When TiZr3SSe7 (P3m1) is calculated with HSE06+D3, the calculated smallest direct gap is 0.898 eV.

We ran mBJ on CuGa3As2Te2 (P-4m2) (+1% biaxial strain in the (110) plane, other dimensions held) and found that its calculated smallest direct gap is 0.589 eV.

When chalcopyrite zinc silicon phosphide is calculated with GGA-PBEsol, the lowest optical phonon at the zone centre (negative if imaginary) is 101.5 cm⁻¹, the mean lattice thermal conductivity at 300 K is 26.73 W/(m K), the lattice thermal conductivity across the c axis at 300 K is 25.97 W/(m K), the lattice thermal conductivity along the c axis at 300 K is 28.24 W/(m K) and the mean lattice thermal conductivity at 300 K with a single isotope of each element is 27.68 W/(m K).

When SnGeO2 (P2_1) is calculated with GGA-PBEsol, the highest zone-centre vibration of the computed cell is 491.5 cm⁻¹ and the energy of mixing from SnO and GeO in the P213 structure is -6.937 meV/atom.

We ran r2SCAN+rVV10 on Ti2InS (R3m) and found that its calculated band gap is 0.00 eV.

When indium arsenate (Cmcm) is calculated with M05-2X, the calculated band gap is 7.20 eV.

When CaSbAsO6 (P312) is calculated with GGA-PBEsol, the volume is 12.5 Å³ per atom.

When Mn4Fe2GeSi (P-4m2) (at 8 GPa) is calculated with LDA (remark: doubtful), the net magnetic moment is 0.51 μB per atom.

When SrAuO2 (C2/m) is calculated with GGA-PBEsol, the static dielectric constant is 15.2.

When WCu2Ag (P4/mmm) (on the lattice of WPd2Ag) is calculated with vdW-DF3-opt1, the density of states within about 0.2 eV of the Fermi level is 0.601 states/eV per atom and the mean Fermi velocity is 4.401 10⁵ m/s.

When Sr2Cu (Fm-3m) is calculated with GGA-PBEsol, the lowest optical phonon at the zone centre (negative if imaginary) is 106.0 cm⁻¹.

When Rb2Na2HgAs2 (R-3m) is calculated with mBEEF, the formation energy is -0.49 eV per atom.

When NaZnP (P6_3/mmc) is calculated with HSE, the calculated smallest direct gap is 2.002 eV.

We ran GGA-PBEsol on K3NaMo2O8 (P-3m1) (remark: doubtful: two programs disagree under PBEsol) and found that its shear modulus (Hill average) is 6.96 GPa, its Young's modulus (Hill average) is 19.29 GPa, its Poisson's ratio (Hill average) is 0.386, its longitudinal speed of sound in a polycrystal is 3.417 km/s, its transverse speed of sound in a polycrystal is 1.472 km/s and its elastic Debye temperature is 192.6 K.

We ran optB86b-vdW on CsCu4P3 (R-3m) and found that its density of states within about 0.2 eV of the Fermi level is 0.475 states/eV per atom.

When CuF3 (R-3c) is calculated with GGA-PBEsol, the lowest optical phonon at the zone centre (negative if imaginary) is 89.09 cm⁻¹.